Computed values

- OsMnSn4 in I422: MS-PBEl (remark: doubtful: it includes the strain energy of another functional's geometry) E_form -0.04 eV atom⁻¹
- HfTiZr2S2Se6 in Pm, 1/1 superlattice: rev-vdW-DF2 E_form -1.38 eV atom⁻¹
- TaRhCu in I4mm: mBEEF (remark: doubtful: it includes the strain energy of another functional's geometry) E_form -0.30 eV atom⁻¹
- Y2Si3Ge3 in Amm2, 1/1 superlattice: AM05 (remark: doubtful: it includes the strain energy of another functional's geometry) E_form -0.46 eV atom⁻¹
- Ag2BrI, nanosheet: PET-MAD-S 1.6+D3(BJ) (machine-learned potential) E_form -0.40 eV atom⁻¹
- Mg4CoCu3 in P4/mmm: HSE06 hybrid DFT (remark: doubtful: it includes the strain energy of another functional's geometry) E_form -0.07 eV atom⁻¹
- ScTiGe in P4/nmm: optPBE-vdW (remark: doubtful: it includes the strain energy of another functional's geometry) E_form -0.72 eV atom⁻¹
- RbKH2S2O6 in P-1, 2/2 superlattice: HSE06 hybrid DFT E_form -1.49 eV atom⁻¹
- Ca2ZrSiO6 in P4/mmm, 2/2 superlattice: DFT (PBEsol) E_form -2.98 eV atom⁻¹
- AlTe in P63/mmc: r2SCAN meta-GGA E_form -0.21 eV atom⁻¹
- Mn3Co in P-6m2: RPA@r2SCAN (remark: doubtful: it includes the strain energy of another functional's geometry) E_form 0.07 eV atom⁻¹
- Rb2LaReN4 in I-4: LAK (remark: doubtful: it includes the strain energy of another functional's geometry) E_form -0.82 eV atom⁻¹